Q: What does transition-state theory on ωB97M-V//r2SCAN+rVV10 give for the ligand transfer Cl* + Htfac → tfac* + HCl (tfac = trifluoroacetylacetonate), which hands tfac to a top Hf atom (originally bonded to 4 O and 3 Cl) on chlorinated monoclinic HfO2(-111), with 9.2 Cl per nm² (1.31 nm² cell) (remark: r2SCAN+rVV10 missed its lab check on barriers; a higher saddle may lie on the way; a lower path may exist; includes the strain of a crowded layer)?
A: The lg(r/s⁻¹) per free surface site at 150 °C, starting from the gas at a pressure of 1 Torr is -10.8, the lg(r/s⁻¹) per free surface site at 250 °C, starting from the gas at a pressure of 1 Torr is -8.8, the lg(r/s⁻¹) per free surface site at 350 °C, starting from the gas at a pressure of 1 Torr is -7.4, the log10 k (k in s⁻¹) at 150 °C, starting from the adsorbed state is -5.0, the log10 k (k in s⁻¹) at 250 °C, starting from the adsorbed state is -1.7 and the log10 k (k in s⁻¹) at 350 °C, starting from the adsorbed state is 0.5.

Q: What does r2SCAN + T-matrix and Boltzmann transport give for O on Sb's site in AlSb (space group F-43m) (charge +1, O relaxed off the site, no free-carrier scattering, 1e20 defects/cm³) (remark: this method missed its lab check on dopants that give free carriers; the defect's scattering is probably a little low)?
A: The mean phonon relaxation rate due to defect scattering at 0.5 THz is 0.41 ns⁻¹, the mean phonon relaxation rate due to defect scattering at 1 THz is 8.9 ns⁻¹, the mean phonon relaxation rate due to defect scattering at 1.5 THz is 82 ns⁻¹, the mean phonon relaxation rate due to defect scattering at 2 THz is 98 ns⁻¹ and the mean phonon relaxation rate due to defect scattering at 3 THz is 120 ns⁻¹.

Q: What does hybrid DFT (HSE06) give for the gallium–gallium complex (GaGe–GaGe) in tetragonal GeO₂ (charge 0, spin 1, about Cs symmetry, nucleus: O with 2 Ge at 1.96 to 2.02 Å and 1 Ga at 2.08 Å, 3.0 Å from the atom with the most spin)?
A: The oxygen-17 hyperfine interaction tensor eigenvalue closest to zero is 35.5 MHz, the principal component of A(¹⁷O) with the second-largest magnitude is 36.3 MHz, the principal component of A(¹⁷O) with the largest absolute value is -154 MHz and the core-polarisation term of the isotropic ¹⁷O HFCC is 54.2 MHz.

Task: estimate the HSE06 on r2SCAN geometries result for an In atom (bonded to 4 O; to 5 O without the defect; 2.64 Å from the defect) at an O vacancy holding one H (charge +1; as H on metal; the missing O was bonded to 1 In, 1 Ga and 1 Zn; nearest metals Ga at 1.8 Å, Zn at 2.3 Å, In at 2.6 Å, Ga at 3.2 Å and Zn at 3.3 Å) in In-Ga-Zn oxide (amorphous, 1:2:1 metal atomic ratio) (remark: such values missed their lab check, which had only other elements; a learned potential made the glass).
Answer: QCC C_Q for In-115 -266 MHz

Task: estimate the hybrid DFT (HSE06) result for an Al vacancy near the SiO₂/polar-Al₀.₂₅Ga₀.₇₅N interfaces (5.9 Å into the Al0.25Ga0.75N from interface 1, the metal face, (0001), of Al0.25Ga0.75N against SiO2, at a site bonded to 4 N) (remark: one site in one model).
Answer: total spin moment in charge state -1 2 Bohr magnetons, nearest N–N spacing across the vacancy for q = -1 3.49 Å and Hirshfeld spin on the main spin-bearing atom, N, q = -1 0.75 Bohr magnetons

Task: estimate the DFT (r2SCAN) result for an O atom (bonded to 4 Ga; 3.72 Å from the defect) at interstitial H (charge +1; as a hydroxyl; nearest metals Ga at 2.5 Å, Ga at 2.5 Å, Ga at 2.6 Å, Ga at 2.8 Å and Ga at 2.8 Å) in amorphous Ga₂O₃ (remark: not checked against measurements; a learned potential made the glass; without the cell's charged background, about 0.2 eV higher per unit of positive charge; with the core hole its sign may differ).
Answer: O 1s binding energy shift without final-state effects, relative to the O average in the defect-free film -0.29 eV and initial-state O 1s core-level shift (CLS) from the same atom's binding energy in the pristine structure -0.01 eV

Q: What does r2SCAN-D4//ωB97X-D3(BJ) give for the gas-phase protolysis W(CH3)5(NH2) + NH3 → W(CH3)4(NH2)2 + CH4 (remark: the same calculation in ωB97M-V missed its lab check on transition metals' reaction enthalpies)?
A: The enthalpy change from reactants to products at 298 K is -101.8 kJ/mol.

Q: What does PBEsol on HSE06 geometries give for osmium at a substitutional site (OsC) in cubic diamond (C) (charge +1, spin 1/2, about D2d symmetry, nucleus: Os with 12 C at 1.83 to 2.59 Å, part of the defect and with the most spin) (remark: transition-metal guests' couplings missed their lab check; not a gapped ground state in this method; much of the isotropic part may be the PAW potential's error; the PAW potential made test molecules' isotropic parts too large; the orbital term is left out, and may be large; the isotropic part lacks core polarization)?
A: The A_iso(¹⁸⁹Os) is -61.8 MHz.